DFT results

## clean TiN(100), reaction [C5H7O2]* + Hf(NMe2)4 → NMe2* + [C5H7O2]Hf(NMe2)3* (Hf(NMe2)4 = tetrakis(dimethylamido)hafnium) at a full inhibitor layer of acetylacetone (enol) (bound by Hacac → C5H7O2* + ½ H2; 3.4 per nm²), less one molecule per cell,, 1.78 nm² supercell
optB88-vdW//r²SCAN+rVV10 results
remark: not checked against measurements
transition-state energy (relative to the separated reactants): 0.81 eV
activation barrier (from the adsorbed state): 1.73 eV

## indium gallium zinc oxide (#10), N-for-O substitution complexed with a F-for-O substitution (N_{O}–F_{O}), Ga and Zn ordered in rows, charge +1, spin 1/2, on the O site with 2 Ga and 2 Zn at a mean 2.03 Å and the O site with 3 In and 1 Zn at a mean 2.12 Å, about Cs symmetry, nucleus: Zn with 4 O at 1.94 to 2.02 Å, 2.57 Å from the atom with the most spin
PBEsol on HSE06 geometries results
remark: the isotropic part lacks core polarization
isotropic ⁶⁷Zn hyperfine coupling a: -11.4 MHz
axial ⁶⁷Zn hyperfine coupling b (A∥ = a + 2b): 2.89 MHz

## N dangling bond (backed by two Ga and one Al) with S in place of the N near the interface of Al2O3 on Al0.25Ga0.75N(0001), 1.3 Å from the Al2O3/N-face Al0.25Ga0.75N(000-1) interface (interface 2), on the Al0.25Ga0.75N side
HSE06 results
remark: one site in one model; not checked against measurements
passivation reaction energy (negative if exothermic) exchanging atoms with orthorhombic S8 and N2 molecules (Fermi level at mid-gap of Al0.25Ga0.75N): -1.58 eV

## nitrogen on the oxygen site with added hydrogen near the interface of a-Al2O3 on a-InGaZnO4, 2.7 Å from interface 2 on the amorphous InGaZnO4 side
HISS results
remark: one site in one model; includes a wider rearrangement of the stack; an unsure charge correction; its depth differs with its charge; the same calculation in HSE06 missed its lab check
transition level above valence band of amorphous InGaZnO4 (+4/+3): 1.60 eV
transition level above valence band of amorphous InGaZnO4 (+3/0): 2.54 eV

## non-crystalline LaAlO3, reaction La-O + NH3 → La-NH2 + H-O of one molecule with one La-O bond, arithmetic mean across 3 typical bonds
r²SCAN+rVV10 results
remark: barely checked against measurements; a learned potential made the glass; probably about 0.2 eV too low, to judge by coupled cluster on molecules; the search is unsure in glasses with a metal; at some sites the attacked bond doesn't fully break; at some sites a higher saddle may lie on the way
transition-state energy (relative to the free gas and the empty glass): 1.81 eV

## SiO2(101) (α-cristobalite, single SiOH: 4.9 nm⁻²), surface O atom (bonded to Si, and to Hf of the adsorbate; 0.4 Å below the adsorbate-free surface's top heavy atom) beside the adsorbed product of the step O-H* + HfCp(NMe2)3 → O-Hf(NMe2)3* + CpH, at a coverage of 0.61/nm²
HSE06 ΔSCF on r²SCAN+rVV10 geometries results
remark: its lab check passed, but had no case like this; the product may have lower forms
core-level O 1s binding energy (from the vacuum level of the adsorbate-free surface, calibrated to one measured line): 536.36 eV
core-level O 1s binding-energy shift (relative to the substrate's own line): -1.59 eV

## zinc-blende Si0.5Ge0.5, interstitial C (C_{i}), ordered alloy, total magnetic moment 0 μB for q = 0 and 1 μB for q = -1
HISS results
mass-weighted displacement ΔQ between the charge states (0/-1): 2.10 amu^½ Å
largest displacement of an atom between the charge states (0/-1): 0.22 Å

## wurtzite gallium(III) nitride (#186), Be-for-Ga substitution (Be_{Ga}), charge state -1, free-carrier scattering neglected, defect concentration 1 × 10²⁰ cm⁻³
r²SCAN + T-matrix and Boltzmann transport results
remark: this method missed its lab check on dopants that give free carriers; the defect's scattering is probably a little low
mean phonon-defect scattering rate (1 THz): 0.038 ns⁻¹
mean phonon-defect scattering rate (1.5 THz): 0.19 ns⁻¹
mean phonon-defect scattering rate (2 THz): 0.59 ns⁻¹
mean phonon-defect scattering rate (3 THz): 2.8 ns⁻¹
mean phonon-defect scattering rate (4 THz): 11 ns⁻¹
mean phonon-defect scattering rate (6 THz): 54 ns⁻¹

## free-standing (011) slab of antipolar orthorhombic (Pbca) HfO2 with 5 cation layers, Miller indices referred to a 10.0 × 5.2 × 5.0 Å cell, clean surface
r²SCAN+rVV10 results
remark: not checked against measurements; it may have no barrier to the lower form; only metastable
surface energy (mean of both faces): 2.18 J/m2
energy relative to the bulk monoclinic (P21/c) phase: 1009.9 meV per cation
energy above the lowest structure found for this film: 16 meV per cation
magnitude of the difference between its faces' vacuum levels: 0.00 eV

## the reaction WF6(g) + 10 SiH3Cl(g) → WSi2(s) + 5 SiCl2(g) + 3 SiF2(g) + 15 H2(g)
r²SCAN+rVV10//rev-vdW-DF2 results
remark: this method missed its lab check, putting depositions too far uphill
electronic reaction energy: 7.34 eV
reaction free energy with each gas at 1 bar (200 °C): -0.71 eV
reaction free energy with each gas at 1 bar (300 °C): -2.21 eV
reaction free energy with each gas at 1 bar (400 °C): -3.71 eV

## interstitial H in amorphous In-Ga-Zn oxide (In:Ga:Zn = 1:1:4), 156-atom sample no. 1
HSE06 results
remark: a learned potential made the glass; the activation energy is too high, to judge by measurements
long-range migration barrier from the deepest site (charge +1): 1.22 eV

## gas-phase dissociative ionization e⁻ + NiF(dmamp) → NiF⁺ + dmamp + 2 e⁻, dmamp: 1-dimethylamino-2-methyl-2-propoxo
ωB97M-V//ωB97X-D3(BJ) results
remark: not checked against measurements
thermochemical threshold energy at 0 K: 13.77 eV